compound; system; method; remark; energy of the molecule beside the bond before it reacts (relative to the free gas and the empty glass) [eV]
normal-density amorphous SiO2 generated by bond switching; reaction Si-O + NH3 → Si-NH2 + H-O of one molecule with one Si-O bond, attack on Si bonded to 4 O, cleaving one typical 1.61 Å bond to O that bridges 2 Si at 146°; r²SCAN+rVV10; "not checked against measurements; the glass is a bond-switching model; other bonds change too"; -0.11
hydrogenated amorphous silicon carbide (a-SiC:H, 42 at.% H, Si40C44H60 cell); reaction Si-CH3 + H2O → Si-OH + CH4 of one molecule with one Si-CH3 bond, at one 1.88 Å bond picked for a low transition state, with the attacked Si bonded to 2 C and 2 Si, and the leaving C to 3 H and 1 Si at angles of 108°, 109° and 114° to the bond; r²SCAN on r²SCAN+rVV10 geometries; "not checked against measurements; the glass is a bond-switching model"; 0.00
hydrogenated amorphous silicon carbonitride (SiCN:H) with 39% H (modelled as Si36N22C28H54); reaction Si-C + H2O → Si-OH + H-C of one molecule with one Si-C bond, at one 1.89 Å bond picked for a low product, with the attacked Si bonded to 1 H, 1 N and 2 C, and the leaving C to 1 H and 3 Si at angles of 90°, 110° and 146° to the bond; PBE0-D3(BJ) on r²SCAN+rVV10 geometries; "not checked against measurements; the glass is a bond-switching model"; -0.39
organosilicate glass (SiCOH) with two methyl groups to three Si (modelled as Si27C18O45H54); reaction Si-O + HBr → Si-Br + H-O of one molecule with one Si-O bond, at one 1.65 Å bond picked for a low transition state, with the attacked Si bonded to 3 O and 1 C, and the leaving O to 2 Si at an angle of 127° to the bond; r²SCAN+rVV10; "not checked against measurements; the glass is a bond-switching model"; -0.15